{"formula": "Ac4N2Se3", "sg": "#12", "case": "on the lattice of Ac4N2S3", "xc": "r2SCAN", "lowest zone-center optical phonon frequency (negative if imaginary) [cm-1]": 52.89}
{"formula": "Mn3CoB2", "sg": "#42", "xc": "r2SCAN+rVV10", "volume per atom [Å^3/atom]": 9.1}
{"formula": "Ca2SrBa3S6", "sg": "#8", "xc": "vdW-DF", "formation enthalpy [eV atom⁻¹]": -2.48}
{"formula": "CoAuAg2O4", "sg": "#6", "xc": "PBEsol", "volume per atom [Å^3/atom]": 14.2}
{"formula": "Ta2BaO6", "sg": "#162", "case": "+3% biaxial strain in the (11-20) plane", "xc": "PBEsol", "lowest zone-center optical phonon frequency (negative if imaginary) [cm-1]": 21.24, "mean clamped-ion dielectric constant": 3.944, "zero-frequency electronic refractive index (directional average)": 1.986}
{"formula": "CdAlAsS", "sg": "R3m", "xc": "HSE06", "volume per atom [Å^3/atom]": 23.9}
{"formula": "PbBeN2", "sg": "#122", "case": "on the lattice of BeGeN2", "xc": "HSE06", "theoretical Eg^dir [eV]": 1.616}
{"formula": "ZnCd2Se2Te", "sg": "#156", "xc": "r2SCAN", "directionally averaged hole effective mass (harmonic mean) [m0]": 0.238}
{"formula": "NbK3S4", "sg": "#217", "xc": "PBEsol+DMFT", "largest long-lived d-shell local moment in the paramagnetic state [Bohr magnetons]": 0.078, "max. instantaneous d moment [Bohr magnetons]": 1.644}
{"formula": "BaSrHf2O6", "sg": "R3", "case": "+2.25% shear strain between [0001] and [11-20]", "xc": "PBEsol", "remark": "without LO-TO splitting", "ω_max(Γ) [cm-1]": 663}
{"formula": "CoNiAgIr", "sg": "Pmm2", "xc": "r2SCAN", "volume per atom [Å^3/atom]": 13.7}
{"formula": "GeSi3", "sg": "R3m", "xc": "HSE06", "theoretical Eg [eV]": 1.05}
{"formula": "NaKRbCsS2", "sg": "#25", "xc": "DD-r2SCANH", "theoretical Eg [eV]": 4.48}
{"formula": "Zn4Au4Y2CaSr", "sg": "#12", "xc": "r2SCAN", "bulk elastic modulus [GPa]": 67}
{"formula": "In2Sc4AsTe", "sg": "#65", "xc": "HISS", "theoretical Eg [eV]": 0.00}
{"formula": "Be2Na2SbAs", "sg": "#187", "case": "1 + 1 superlattice", "xc": "r2SCAN+D3(BJ)", "static dielectric constant κ": 11.8}
{"formula": "AgRb3Br2", "sg": "#139", "xc": "PBEsol", "θD from the mean sound velocity [K]": 120.9}
{"formula": "Cu2Ga2O5", "sg": "R3m", "xc": "PBEsol+SOC", "density of states within about 0.2 eV of the Fermi energy [states/eV per atom]": 0.575, "maximum spin magnetic moment on a single atom [Bohr magnetons]": 0.579, "magnitude of the largest atomic orbital magnetic moment [Bohr magnetons]": 0.088}
{"formula": "AlVO4", "sg": "F-43m", "case": "-2% biaxial strain in the (001) plane", "xc": "PBEsol", "volume per atom [Å^3/atom]": 21.0}
{"formula": "BiFe2SbO8", "sg": "#71", "xc": "BLYP", "maximum spin magnetic moment on a single atom [Bohr magnetons]": 3.821}
{"formula": "TaCs3O2S2", "sg": "#44", "xc": "r2SCAN+D3(BJ)", "volume per atom [Å^3/atom]": 33.2}
{"formula": "TaNa7O6", "sg": "#146", "xc": "PBEsol", "formation enthalpy [eV atom⁻¹]": -1.78}
{"formula": "ZrMnCu2S4", "sg": "#42", "xc": "PBEsol", "length of lattice vector a [Å]": 7.630, "cell parameter along the b axis [Å]": 7.644, "lattice parameter c [Å]": 10.65, "density [g cm⁻³]": 4.295, "mean nearest-neighbour distance [Å]": 2.303}
{"formula": "GaLaSe2", "sg": "#31", "xc": "LAK", "formation enthalpy [eV atom⁻¹]": -1.51}